RPBE + dilute-defect thermodynamics with r²SCAN vibrations run on monoclinic Al8Mo3 (space group #12), Mo_Al defect, monoclinic cell with β = 101°, site of point symmetry m and multiplicity 4, lowest such form identified (remark: not checked against measurements) finished: lg cd at thermal equilibrium, 400 °C, stoichiometric material, cd per lattice site = -11.4, log₁₀ of the thermal-equilibrium defect concentration per lattice site at 400 °C for an 0.2 at.% Al excess = -21.2, log₁₀ of the thermal-equilibrium defect concentration per lattice site at 400 °C for an 0.2 at.% Mo excess = -2.7
PBEsol + dilute-defect thermodynamics with r²SCAN vibrations run on cubic Mo3Si (space group #223), Mo_i defect, most favourable hollow-site position identified, excluding dumbbell configurations (remark: not checked against measurements) finished: lg cd at thermal equilibrium, 400 °C, stoichiometric material, cd per lattice site = -52.0, log₁₀ of the thermal-equilibrium defect concentration per lattice site at 400 °C for an 0.2 at.% Mo excess = -49.7, log₁₀ of the thermal-equilibrium defect concentration per lattice site at 400 °C for an 0.2 at.% Si excess = -54.3
PBEsol + dilute-defect thermodynamics with r²SCAN vibrations run on rhombohedral CaSi2 (space group #166), Si_i defect, most favourable hollow-site position identified, excluding dumbbell configurations (remark: not checked against measurements) finished: lg cd at thermal equilibrium, 400 °C, stoichiometric material, cd per lattice site = -11.1, log₁₀ of the thermal-equilibrium defect concentration per lattice site at 400 °C for an 0.2 at.% Ca excess = -16.1, log₁₀ of the thermal-equilibrium defect concentration per lattice site at 400 °C for an 0.2 at.% Si excess = -9.3
RPBE + dilute-defect thermodynamics with r²SCAN vibrations run on tetragonal Hf2Si (space group #140), Hf_Si defect (remark: not checked against measurements) finished: lg cd at thermal equilibrium, 400 °C, stoichiometric material, cd per lattice site = -24.6, log₁₀ of the thermal-equilibrium defect concentration per lattice site at 400 °C for an 0.2 at.% Hf excess = -2.9, log₁₀ of the thermal-equilibrium defect concentration per lattice site at 400 °C for an 0.2 at.% Si excess = -39.4